{"formula": "Ag1 O1", "sg": "No. 131", "xc": "SevenNet-l3i5 (machine-learned potential)", "modulus of rigidity (Hill average) [GPa]": 9.18, "E_Hill [GPa]": 26.79, "elastic stiffness coefficient c11 [GPa]": 115.8, "elastic stiffness coefficient c12 [GPa]": 84.54, "elastic stiffness coefficient c13 [GPa]": 107.6, "elastic stiffness coefficient c33 [GPa]": 200.3}